Computed values

Crystal & Space group & Case & Method & Remark & Result & measured \\
\hline
rhombohedral nickelous oxide & R-3m & antimony substitutional on nickel (Sb_{Ni}), 1 in every 14 substituted & DFT-PBEsol & - & substitution energy E_sub 1.43 eV & - \\
tetragonal AgCd5In2 & I4/mmm & - & DFT-r2SCAN & - & mass per unit volume 8.527 g/cc; average nearest-neighbour interatomic distance 3.140 Å; unit-cell parameter a 6.280 Å; c-axis lattice parameter 8.885 Å; average distance between Ag and its 12 nearest neighbours 3.140 Å; average distance between Cd and its 12 nearest neighbours 3.140 Å & - \\
hexagonal ClMg2P(11-20) & P-6m2 & d_slab = 11.2 Å & PBE0@PBE & - & calculated band gap 3.07 eV & - \\
tetragonal Al9Nb3Ti4 & P4/mmm & - & DFT-r2SCAN & - & D(E) averaged from about 0.4 eV below to about 0.4 eV above E_F 0.581 states/eV per atom & - \\
lautite (AsCuS) & - & (0 1 0) face, d_slab = 3.8 Å & revPBE+D3(BJ) & - & CBM depth below vacuum 4.83 eV & - \\
B1 hafnium(IV) carbide(0 0 1) & - & d_slab = 4.6 Å & DFT-PBEsol & - & work function 3.13 eV & HfC (Fm-3m): work function 4 eV \\
α-Ga2O3 & R-3c & (0001) surface, 6.8 Å film & HSE06@PBE & - & CBM depth below vacuum 3.88 eV & Ga2O3 (C2/m): electron affinity 4 eV (approximate) \\
ZnCdAl4O8 & F-43m & neutral Cd-on-Al antisite, 28-atom cell & HSE03 & doubtful & calculated widest gap in the density of states around E_F 3.293 eV; net spin magnetisation per cell 0.981 μB & - \\